Computed values

Formula; Space group; Case; Functional; Remark; Surface energy per unit area [J/m^2]
Pd2Te3; R-3; (10-10) surface, 8.1 Å film; HSE06; doubtful: it includes the strain energy of another functional's geometry; 0.42
cubic Y6In2C (111) surface; #225; d_slab = 16.8 Å; r²SCAN+D3(BJ)-ATM+SOC; doubtful: it includes the strain energy of another functional's geometry; 1.15
hexagonal NiSn (10-10) surface; #194; d_slab = 13.6 Å; r²SCAN+rVV10; -; 1.51
HfZrCoAs; P21/m; (100) surface, 9.9 Å film; PET-OMat-S (machine-learned potential); -; 1.32